{"formula": "a-InGaZnO4 obtained at a quenching rate of 3 K ps⁻¹", "case": "O atom (bonded to 1 In, 1 Ga and 1 Zn; 3.94 Å from the defect) at interstitial H (charge -1; as a hydroxyl; nearest metals Zn at 2.3 Å, Ga at 2.3 Å, In at 2.5 Å, Ga at 2.8 Å and In at 2.8 Å)", "xc": "HSE06 on r2SCAN geometries", "remark": "such values missed their lab check; a learned potential made the glass; it may ionize in a larger cell; metals trap two of the electrons, and in HSE06 such forms are almost never as stable as charge +1", "¹⁷O quadrupole coupling constant (C_Q) [MHz]": -4.37}